First-principles data

* TiCpCl3 adsorbed on Al-terminated γ-TiAl(110) precovered with 5.8 C2H5 per nm², 1.37 nm² cell: rev-vdW-DF2 (remark: this method missed its lab check on clean surfaces; the surface itself rearranges; may include a further rebuilding of the surface) adsorption energy (negative values indicate binding) -0.58 eV
* GaInO4Zn (R3m, #160), chromium on the indium site (CrIn), ordered structural model, 1×10²⁰ neutral defects per cm³, each with 3 unpaired electrons, at 300 K within the RTA: PBEsol (partly with r²SCAN force constants) + T-matrix and Boltzmann transport (remark: the same calculation in r2SCAN missed its lab check; leaves out scattering by the defect's spin or reorientation; the real, disordered material conducts heat much less well) mean free path below which phonons carry 50% of the heat 190 nm
* InMe3 adsorbed on bare α-Al2O3(1-102), molecular adsorption, coverage 0.82 nm⁻²: HSE06-D3//r²SCAN+rVV10 (remark: not checked against measurements) E_ads (negative for stable adsorption) -1.93 eV
* balanced reaction W(C6H6)2(g) + 12 HCOOH(g) ⟶ W(s) + 18 H2(g) + 24 CO(g): ωB97M(2) with measured sublimation enthalpies (remark: the same calculation in ωB97M-V missed its lab check) ΔHr at 298 K 16.49 eV
* GaN (P63mc, #186), ordered substitutional alloy with Ge occupying 1/8 of the Ga sites, B4 parent lattice, cell formula Ga7GeN8, cell symmetry P3m1, total charge 0, tensile axis [0001], uniaxial stress conditions: r²SCAN (remark: run without spin, though a magnetic state lies lower at the highest stress) Ge-N bond length (most elongated bond of this type) under a tensile strain of 15% 2.674 Å
* non-crystalline Y2Si2O7, one N2 molecule, most stable site in a single supercell, center 2.34 Å from the nearest unperturbed host atom, shortest guest–host distance d(N–O) = 2.45 Å: PBE0-D3(BJ) on r²SCAN+rVV10 geometries (remark: not checked against measurements; a learned potential made the glass) dissolution energy (referenced to the free gas, negative if favorable) 0.55 eV
* monoclinic O2Zr, yttrium–nitrogen defect pair (YZr–NO), charge +1, spin 1/2, on the O site with 3 Zr at a mean 2.09 Å, about C1 symmetry, nucleus: Zr with 6 O at 2.07 to 2.28 Å and 1 N at 2.28 Å, 2.28 Å from the atom with the most spin: HSE (remark: the isotropic part lacks core polarization) ⁹¹Zr dipolar hyperfine term T (A∥ = a_iso + 2T) 0.67 MHz
* gaseous GeMe3(SMe), name: (methanethiolato)trimethylgermane: binary-encounter-Bethe (BEB) theory on Hartree-Fock orbitals with an ωB97M-V threshold (remark: this method missed its lab check) maximum total electron-impact ionization cross section 18.9 Å²
* α-quartz SiO2(10-10) with 7.6 × 10¹⁴ vicinal silanols cm⁻², etch step (*O)SiF3 + HCl(g) → *OH + SiClF3(g) (HCl breaking the last Si-O back bond; once the site has reacted with 2 HF), A_cell = 1.31 nm²: RPBE//r²SCAN+rVV10 (remark: not checked against measurements) pre-reaction adsorption energy (negative = favorable) -0.01 eV, reaction energy ΔEr (free reactants → free products) -0.21 eV, final-state energy relative to the separated reactants (products still adsorbed) 0.18 eV, E_des of the gaseous product -0.39 eV
* added Ni atom in a-GeSe, in the 0 charge state, mean over the most stable site of each cell: PBEsol on r²SCAN geometries (remark: not checked against measurements; a learned potential made the glass) formation energy in the Ni-rich limit (bulk Ni reference) -0.53 eV, insertion energy relative to an isolated Ni atom -5.99 eV
* a-In-Ga-O (cation ratio In:Ga = 2:1), Ga atom (bonded to 5 O; 3.92 Å from the defect) at an O vacancy holding one H (charge -1; as H on metal; the missing O was bonded to 1 In and 2 Ga; nearest metals In at 1.7 Å, Ga at 1.9 Å, Ga at 2.4 Å, In at 3.2 Å and Ga at 3.4 Å): r²SCAN (remark: such values missed their lab check; a learned potential made the glass; it may ionize in a larger cell; metals trap two of the electrons, and in HSE06 such forms are almost never as stable as charge +1) ⁷¹Ga quadrupole coupling C_Q (eQV_zz/h) 12.5 MHz, EFG asymmetry parameter η 0.39
* CH3O/Ir(100), slab cell with a surface area of 1.19 nm²: rev-vdW-DF2 WF at 8.4 per nm² 3.41 eV, layer-averaged Bader charge of the adsorbates at a surface density of 8.4 nm⁻² -0.44 e, WF at 10.1 per nm² 3.09 eV, layer-averaged Bader charge of the adsorbates at a surface density of 10.1 nm⁻² -0.45 e